Simulation summary

Q: What does r²SCAN+rVV10 give for a Si atom (bonded to N and 3 C; one of 2 alike) of intact adsorbed SiMe3(NHSiMe3) on bare Ge(100), with buckled dimers (p(2×2)) (coverage 0.78 per nm²)?
A: The interatomic distance between bonded Si and N atoms is 1.83 Å, the smallest bonded Si–C distance is 1.85 Å, the longest Si–C bond length is 1.87 Å and the height relative to the topmost heavy atom of the surface before adsorption is 2.4 Å.